Computed values

crystal; space group; functional; result
orthorhombic MgTeO₄; Cmmm, orthorhombic; r²SCAN shifted to the HSE06 gap; "RI (long-wavelength limit) 1.88; high-frequency relative permittivity 3.54; index of refraction n for 589 nm light 1.92; long-wavelength refractive-index anisotropy 0.116; double refraction for 589 nm light 0.115; constringence 31"
AgAuBi6; R-3; r²SCAN+rVV10; "mean Ag Bader volume 22.6 Å³; mean Au Bader volume 25.7 Å³; mean Bi Bader volume 30.0 Å³"